AlN in non-crystalline form, reaction Al-N + HF → Al-F + H-N of one molecule with one Al-N bond, at one 2.04 Å bond picked for a low transition state, with the attacked Al bonded to 4 N, and the leaving N to 4 Al at angles of 87°, 114° and 116° to the bond, in the product; r²SCAN+rVV10 (remark: a learned potential made the glass; the molecule falls apart with no barrier); distance between the attacked Al and the leaving N: 2.88 Å; separation between the Al under attack and the incoming molecule's F: 1.77 Å; distance of the transferred hydrogen atom from the molecule's fluorine atom: 2.11 Å; r(leaving N···transferred H): 1.02 Å